In₂Si₂O₇ (indium pyrosilicate) [#227] / GLLB-SC / hole effective mass (harmonic mean over directions): 1.696 mₑ
C₂H₇NS [#9], under an applied pressure of 4.5 GPa / rVV10 / hole effective mass (harmonic mean over directions): 1.368 mₑ
C₁₄H₈S₂ [#14] / SCC-DFTB+LJ (tight binding) (remark: doubtful) / hole effective mass (harmonic mean over directions): 8.160 mₑ
Cd4 Hg1 S6 Zn1 [#156] / PBEsol / hole effective mass (harmonic mean over directions): 0.289 mₑ